Simulation summary

With r²SCAN+rVV10, we obtain for the ligand transfer F* + CF3COOH → CF3COO* + HF, which hands CF3COO to a top Si atom (originally bonded to 3 O and 1 F) on α-cristobalite SiO2(101), θ(F) = 4.9 nm⁻² (1.63 nm² cell) an O-Si separation at the saddle point (bond formed in the reaction) of 1.75 Å, a H-F separation at the saddle point (bond formed in the reaction) of 1.10 Å, a r(H-O) at the TS, bond broken of 1.24 Å, a r(F-Si) at the TS, bond broken of 2.04 Å and a lower limit of the imaginary vibrational frequency at the transition state of 144 cm^-1.